Simulation summary

Within PBEsol, EuSrTi2O6 (I-42m) ((100) biaxial strain, ε = +2%) is found to have a largest atomic spin magnetic moment of 6.433 Bohr magnetons, a strain energy of 9.903 meV atom⁻¹ and a mean in-plane stress (negative in compression) of 6.870 GPa.
Within PBE+D3(BJ), ordered WSe1.5Te0.5 (P3m1) ((0001) biaxial strain, ε = +2%) is found to have a lattice parameter a of 3.400 Å, a unit-cell edge length c of 12.93 Å, a mass density of 9.396 g cm⁻³, an average nearest-neighbor distance ⟨d_NN⟩ of 2.583 Å, a shortest Se–X distance (X in the first shell) of 2.550 Å and a maximum distance from Se to its first-shell neighbors of 2.561 Å.
Within optB88-vdW, ZrMoCN (R3m) is found to have an average DOS within approximately ±0.2 eV of the Fermi level of 0.392 states/eV per atom and a mean Fermi velocity ⟨v_F⟩ of 4.766 10⁵ m/s.
Pb2Hg3Zn3S8 (P3m1) was studied in WC (remark: doubtful: it includes the strain energy of another functional's geometry), where its heat of formation equals -0.4 eV/atom.
EuPdPtAs2 (P4/nmm) was studied in MACE-MPA-0 (machine-learned potential), where its heat of formation equals -0.8 eV/atom.
Within LDA, rock-salt indium mononitride (Fm-3m) (at the lattice parameters of ScN) is found to have a Hill-averaged shear modulus G_H of 157.9 GPa, an E_VRH of 410.3 GPa, an elastic stiffness c11 of 582.4 GPa, an elastic stiffness c12 of 219.5 GPa and an elastic stiffness c44 of 143.9 GPa.
Within vdW-DF-cx, Sc4InAlN6 (Cm) is found to have a CBM effective mass of 0.39 m₀.
YTi2Si2Sb (P4mm) (at 2 GPa) was studied in PBE, where its volume per atom equals 20 Å^3/atom.